{"compound": "HNMe2 adsorbed on hydroxylated β-Ga2O3(010), with 5.8 terminal OH and 5.8 bridging OH per nm²", "system": "0.73 intact molecules per nm²", "method": "r²SCAN+rVV10", "remark": "not checked against measurements", "ΔE_ads (negative means binding) [eV]": -1.32}
{"compound": "adsorbed MoO2Cl2 on an isolated S-deficient MoS2 monolayer, one out of every 16 upper-face S atoms being absent", "system": "0.72 intact molecules per nm²", "method": "rev-vdW-DF2//r²SCAN+rVV10", "remark": "not checked against measurements; at best metastable, as a reacted form is lower in r2SCAN+rVV10", "ΔE_ads (negative means binding) [eV]": -0.43}
{"compound": "AlMe2Cl adsorbed on bare Si0.5Ge0.5(100), with buckled dimers (p(2×2))", "system": "coverage 0.82 per nm², intact", "method": "HSE06-D3//r²SCAN+rVV10", "remark": "the same calculation in r2SCAN+rVV10 missed its lab check; one random arrangement of the alloy; counts from the monomer, though the vapour can be largely dimers; at best metastable, as a reacted form is lower in r2SCAN+rVV10", "ΔE_ads (negative means binding) [eV]": -1.96}
{"compound": "AlMe2(OiPr) adsorbed on Si(110), with one H on each top Si atom", "system": "coverage 0.80 per nm², intact", "method": "ωB97M-V//r²SCAN+rVV10", "remark": "not checked against measurements; counts from the monomer, though the vapour can be largely dimers", "ΔE_ads (negative means binding) [eV]": -0.62}
{"compound": "WO2I2 adsorbed on W(110)", "method": "RPBE//rev-vdW-DF2", "remark": "the same calculation in rev-vdW-DF2 missed its lab check; some starts fell apart, so it may be short-lived", "binding energy to the surface (negative if bound) [eV]": -3.49, "reaction energy to form it from solid tungsten and gaseous HI, H2O and H2 [eV]": -4.47}
{"compound": "AlF adsorbed on Ru(0001)", "method": "optB88-vdW//rev-vdW-DF2", "remark": "the same calculation in rev-vdW-DF2 missed its lab check", "binding energy to the surface (negative if bound) [eV]": -2.84, "E_f [reference phases: Al(s), HF(g), H2(g)] [eV]": -2.99}
{"compound": "Ni(CO)4 adsorbed on the (111) face of NiSi terminated by both nickel and silicon and already bearing 2.6 silicon adatoms per square nanometer", "system": "simulation cell of 1.16 nm² in the surface plane", "method": "optB88-vdW//rev-vdW-DF2", "remark": "the same calculation in rev-vdW-DF2 missed its lab check on clean surfaces", "binding energy to the surface (negative if bound) [eV]": -0.52}
{"compound": "MoO2 adsorbed on Mo(321) precovered with 16.2 Si per nm²", "system": "1.11 nm² cell", "method": "rev-vdW-DF2", "remark": "this method missed its lab check on clean surfaces; the surface itself rearranges", "binding energy to the surface (negative if bound) [eV]": -6.06, "adsorption energy penalty vs. the clean surface (positive = weaker binding) [eV]": 1.63}
{"compound": "Si2Cl6 adsorbed on Ni-terminated δ-Ni2Si(100) (axes b < a < c)", "method": "r²SCAN+rVV10//rev-vdW-DF2", "remark": "the same calculation in rev-vdW-DF2 missed its lab check", "binding energy to the surface (negative if bound) [eV]": -1.34, "E_form (ref. HCl(g), SiH4(g), H2(g)) [eV]": -6.26}
{"compound": "N2 on O-capped TiN(111), one full O layer on the next layer's N sites", "system": "1.08 intact molecules per nm²", "method": "rev-vdW-DF2", "remark": "not checked against measurements; an idealized termination", "ΔE_ads (negative means binding) [eV]": -0.10}
{"compound": "NH2 on an a-InGaZnO4 surface with an OH density of 6.9 nm⁻²", "system": "0.86 intact molecules per nm²", "method": "RPBE-D3//r²SCAN+rVV10", "remark": "not checked against measurements; one small patch, and a learned potential made the glass; the surface is metastable, as it has a lower form; a bond of the surface opens", "ΔE_ads (negative means binding) [eV]": -0.85}
{"compound": "RhCl(CO)2 adsorbed on the Rh(111) surface precovered with 6.0 × 10^14 NH/cm²", "system": "simulation cell of 1.01 nm² in the surface plane", "method": "RPBE//rev-vdW-DF2", "remark": "the same calculation in rev-vdW-DF2 missed its lab check on clean surfaces; the layer rearranges into a higher form than its reference, and a lower one may exist", "binding energy to the surface (negative if bound) [eV]": -1.48, "adsorption energy penalty vs. the clean surface (positive = weaker binding) [eV]": 0.44}
{"compound": "atomic F adsorbed on hydroxylated MgO(111), with 13.1 bridging OH per nm²", "system": "coverage of 1.09 × 10¹⁴ cm⁻²", "method": "r²SCAN+rVV10", "remark": "not checked against measurements; a self-trapped state could be lower; the gap nearly closes, so it's sensitive to the cell and method; at best metastable, as a reacted form is lower in r2SCAN+rVV10", "ΔE_ads (negative means binding) [eV]": -2.00, "binding energy relative to ½ F2 (negative = more stable than ½ F2) [eV]": -1.14}
{"compound": "atomic Cl adsorbed on chlorinated monoclinic HfO2(-111), with 2.3 terminal Cl and 6.9 bridging Cl per nm²", "system": "coverage of 0.76 × 10¹⁴ cm⁻²", "method": "rev-vdW-DF2//r²SCAN+rVV10", "remark": "not checked against measurements", "ΔE_ads (negative means binding) [eV]": -0.66, "binding energy relative to ½ Cl2 (negative = more stable than ½ Cl2) [eV]": 0.75}
{"compound": "ZrCp(NMe2)3 adsorbed on bare InP(110)", "system": "0.68 intact molecules per nm²", "method": "HSE06-D3//r²SCAN+rVV10", "remark": "the same calculation in r2SCAN+rVV10 missed its lab check", "ΔE_ads (negative means binding) [eV]": -1.75}
{"compound": "AlMe2Cl adsorbed on β-Si3N4(0001) with 6.0 OH and 6.0 NH per nm²", "system": "0.67 intact molecules per nm²", "method": "CCSD(T)-corrected RPA+rSE//r²SCAN+rVV10", "remark": "not checked against measurements; counts from the monomer, though the vapour can be largely dimers; the surface is metastable, as it has a lower form; a bond of the surface opens", "ΔE_ads (negative means binding) [eV]": -1.46}
{"compound": "SiH3(NMe2) adsorbed on bare C54-TiSi2(001)", "system": "coverage 0.64 per nm², intact", "method": "optB88-vdW", "remark": "not checked against measurements; the slab relaxes otherwise than in r2SCAN+rVV10; the thin slab distorts; the surface is metastable, as it has a lower form", "ΔE_ads (negative means binding) [eV]": -1.70}
{"compound": "AsH3 on an otherwise clean Ir(111) surface", "system": "0.98 intact molecules per nm²", "method": "rev-vdW-DF2", "remark": "the same calculation in r2SCAN+rVV10 missed its lab check; at best metastable, as a reacted form is lower in r2SCAN+rVV10", "ΔE_ads (negative means binding) [eV]": -1.35}
{"compound": "SiH4 adsorbed on (112)-oriented, Si-terminated tetragonal MoSi2 after prior adsorption of 14.5 F atoms/nm²", "system": "simulation cell of 1.24 nm² in the surface plane", "method": "optB88-vdW//rev-vdW-DF2", "remark": "the same calculation in rev-vdW-DF2 missed its lab check on clean surfaces; the surface itself rearranges; the layer has a lower arrangement that the search missed; may include a further rebuilding of the surface", "binding energy to the surface (negative if bound) [eV]": -0.40, "adsorption energy penalty vs. the clean surface (positive = weaker binding) [eV]": -0.12}
{"compound": "COF2 adsorbed on hydroxylated α-Al2O3(0001), with 15.3 bridging OH per nm²", "system": "coverage 0.73 per nm², intact", "method": "r²SCAN+rVV10", "remark": "not checked against measurements", "ΔE_ads (negative means binding) [eV]": -0.58}
{"compound": "CH3C(CH2)OH adspecies on the Al termination of RuAl(100)", "method": "RPBE//rev-vdW-DF2", "remark": "the same calculation in rev-vdW-DF2 missed its lab check", "binding energy to the surface (negative if bound) [eV]": -0.54, "E_form (ref. CH4(g), H2O(g), H2(g)) [eV]": 3.18}
{"compound": "BCl3 adsorbed on hydroxylated wurtzite ZnO(10-10), with 3.0 terminal OH, 3.0 bridging OH and 3.0 H2O per nm²", "system": "coverage 0.75 per nm², intact", "method": "HSE06-D3//r²SCAN+rVV10", "remark": "not checked against measurements; at best metastable, as a reacted form is lower in r2SCAN+rVV10; a bond of the surface opens", "ΔE_ads (negative means binding) [eV]": -1.98}
{"compound": "NH3 adsorbed on a bare GaN(10-10) slab", "system": "1.01 intact molecules per nm²", "method": "HSE06-D3//r²SCAN+rVV10", "remark": "not checked against measurements", "ΔE_ads (negative means binding) [eV]": -1.62}
{"compound": "atomic H adsorbed on α-quartz SiO2(10-10) with 7.6 vicinal silanols per nm²", "system": "coverage of 0.76 × 10¹⁴ cm⁻²", "method": "rev-vdW-DF2//r²SCAN+rVV10", "remark": "the same calculation in r2SCAN+rVV10 missed its lab check", "ΔE_ads (negative means binding) [eV]": -0.07, "binding energy relative to ½ H2 (negative = more stable than ½ H2) [eV]": 2.36}
{"compound": "SiF3CH3 adspecies on the Si termination of Mo3Si(110)", "method": "rev-vdW-DF2", "remark": "this method missed its lab check", "binding energy to the surface (negative if bound) [eV]": -0.32, "energy of formation from CH4(g), SiH4(g), HF(g) and H2(g) [eV]": -4.18}
{"compound": "NF3 on an otherwise clean Pt(111) surface", "system": "0.94 intact molecules per nm²", "method": "r²SCAN+rVV10", "remark": "this method missed its lab check; at best metastable, as a reacted form is lower in r2SCAN+rVV10", "ΔE_ads (negative means binding) [eV]": -0.34}
{"compound": "H2O on fluorinated cubic bixbyite In2O3(111) with F_br at 3.4 nm⁻²", "system": "0.56 intact molecules per nm²", "method": "r²SCAN+rVV10", "remark": "not checked against measurements", "ΔE_ads (negative means binding) [eV]": -1.23}
{"compound": "NH3 adsorbed on hydroxylated hexagonal La2O3(0001), with 10.0 OH per nm²", "system": "coverage 0.83 per nm², intact", "method": "RPA@PBEsol//r²SCAN+rVV10", "remark": "not checked against measurements; one of several forms of this termination; the surface is metastable, as it has a lower form; a bond of the surface opens", "ΔE_ads (negative means binding) [eV]": -0.55}
{"compound": "Mo(C6H6)2 adsorbed on the clean m-WO3(001) surface", "system": "0.92 intact molecules per nm²", "method": "HSE06-D3//r²SCAN+rVV10", "remark": "not checked against measurements; the program warned about an electronic state; the gap nearly closes, so it's sensitive to the cell and method", "ΔE_ads (negative means binding) [eV]": -2.10}
{"compound": "WO2I adspecies on the Si termination of tetragonal WSi2(112)", "method": "RPBE//rev-vdW-DF2", "remark": "the same calculation in rev-vdW-DF2 missed its lab check", "binding energy to the surface (negative if bound) [eV]": -3.70, "reaction energy to form it from solid tungsten and gaseous HI, H2O and H2 [eV]": -2.36}
{"compound": "acetylacetone (enol) adsorbed on fluorinated anatase TiO2(101), with 5.2 terminal F and 5.2 bridging F per nm²", "system": "0.86 intact molecules per nm²", "method": "HSE06-D3//r²SCAN+rVV10", "remark": "not checked against measurements; a bond of the surface opens", "ΔE_ads (negative means binding) [eV]": -0.58}
{"compound": "CH3CH2CH2CH3/NiAl(110) with mixed Al/Ni termination", "method": "r²SCAN+rVV10//rev-vdW-DF2", "remark": "the same calculation in rev-vdW-DF2 missed its lab check", "binding energy to the surface (negative if bound) [eV]": -0.37, "formation energy ΔEf with respect to gaseous CH4 and H2 [eV]": 1.84}